Calculated properties

We ran DFT (r2SCAN) on cubic NiRuAs [F-43m, cubic] and found that its average volume of nickel atoms by Bader partitioning is 11.8 Å^3, its average volume of ruthenium atoms by Bader partitioning is 16.7 Å^3 and its average volume of arsenic atoms by Bader partitioning is 14.3 Å^3.
We ran DFT (r2SCAN) on orthorhombic SrIrZn [Imma, orthorhombic] and found that its reflectivity (450 nm) is 46 %, its reflectivity (550 nm) is 57 %, its reflectivity (633 nm) is 58 % and its reflectivity (650 nm) is 58 %.
We ran DFT (r2SCAN) on monoclinic Mg2Pd8Ag [C2/m, monoclinic] and found that its cell volume per atom is 15 Å³/atom.
When orthorhombic Ni2Pd [Immm, orthorhombic] is calculated with DFT (r2SCAN), the E_f is 0.0 eV atom⁻¹.
We ran DFT (r2SCAN) on Fe3Al [I4/mmm] and found that its magnetic moment per atom is 1.8 μ_B/atom. As measured, Fe3Al (Fm-3m) has a saturation moment per atom of 1.3 μB.
When triclinic FeIn2Te3Se [P1, triclinic] is calculated with r²SCAN+rVV10, the stiffness matrix element C24 is 3.2 GPa, the stiffness matrix element C25 is 0.3 GPa, the stiffness matrix element C26 is -1.3 GPa, the stiffness matrix element C34 is 2.8 GPa, the stiffness matrix element C35 is 2.3 GPa and the stiffness matrix element C36 is -0.9 GPa.
We ran DFT (r2SCAN) on the 99Ru Mössbauer spectrum of Sc5NiRu4 [P4/mmm] and found that its average isomer shift relative to Ru metal is -0.11 mm/s.
We ran r²SCAN shifted to the HSE06 gap on tetragonal Zr2ON2 [I4/mmm, tetragonal] and found that its static refractive index n(0) is 2.24, its ion-clamped dielectric constant is 5.02, its real part of the complex refractive index at 589 nm is 2.36, its long-wavelength birefringence is 0.253, its birefringence at a wavelength of 589 nm is 0.346 and its reciprocal dispersive power is 13.
When monoclinic SrCa8Rh2 [C2/m, monoclinic] is calculated with DFT (r2SCAN), the EFG Vzz (Sr) is 1.43 ×10²¹ V/m², the (Vxx − Vyy)/Vzz at the Sr site is 0.47, the Sr quadrupolar coupling magnitude is 10.5 MHz, the max. NQR freq. (Sr) is 1.72 MHz, the EFG Vzz (Rh) is 2.83 ×10²¹ V/m² and the (Vxx − Vyy)/Vzz at the Rh site is 0.58.
We ran r²SCAN+U on trigonal CoBPO4(OH)2 [P3121, trigonal] and found that its number of 3d electrons per cobalt atom in filled states is 7.2, its centre of gravity of the occupied Co 3d states with respect to the top of the valence band is -2.06 eV, its number of 1s electrons per hydrogen atom in filled states is 0.3, its centre of gravity of the occupied H 1s states with respect to the top of the valence band is -7.21 eV, its number of 2p electrons per boron atom in filled states is 1.1 and its centre of gravity of the occupied B 2p states with respect to the top of the valence band is -6.96 eV.
When monoclinic Ga6Al5 [C2/m, monoclinic] is calculated with DFT (r2SCAN), the hyperbolic bandwidth is 0.00 eV and the mean imaginary part of the interband dielectric function from 800 to 2500 nm is 102.
When monoclinic KNa3RuO5 [C2/m, monoclinic] is calculated with DFT (r2SCAN), the magnetic moment per atom is 0.0 μ_B/atom.
We ran DFT (r2SCAN) on rhombohedral Y8GeP3S4 [R-3m, rhombohedral] and found that its imaginary part of the dielectric constant due to interband transitions at 3 eV is 6.5 and its imaginary part of the dielectric constant due to interband transitions at 5 eV is 6.9.
We ran r²SCAN+U on Sr2BiPuO6 [C2/m] and found that its number of 5f electrons per plutonium atom in filled states is 4.7, its centre of gravity of the occupied Pu 5f states with respect to the top of the valence band is -1.84 eV, its number of 2p electrons per oxygen atom in filled states is 4.9 and its centre of gravity of the occupied O 2p states with respect to the top of the valence band is -2.58 eV.
We ran DFT (r2SCAN) on orthorhombic TbNiGa [Pnma, orthorhombic] and found that its stiffness matrix element C44 is 38.6 GPa, its stiffness matrix element C55 is 11.3 GPa and its stiffness matrix element C66 is 28.1 GPa.
When monoclinic Mn2Hf3S8 [C2/m, monoclinic] is calculated with DFT (r2SCAN), the E_f is -1.6 eV atom⁻¹.